{"formula": "bixbyite Y₂O₃", "case": "Zn incorporated on the Y sublattice (Zn_Y), charge 0, spin 1/2, on the Y site with 6 O at a mean 2.28 Å, about C1 symmetry, nucleus: Y with 6 O at 2.25 to 2.29 Å, 2.26 Å from the atom with the most spin", "xc": "DD-PBE0 on HSE06 geometries", "remark": "a lower, rearranged state exists; the isotropic part lacks core polarization", "⁸⁹Y Fermi contact coupling a_iso [MHz]": 8.26, "axial component b of the ⁸⁹Y hyperfine tensor (where A∥ = a + 2b) [MHz]": 0.18}